First-principles data

At the r²SCAN+rVV10 level, cubic NdTe (space group Fm-3m, No. 225) shows an elastic shear modulus of 26 GPa and a tensile modulus of 68 GPa.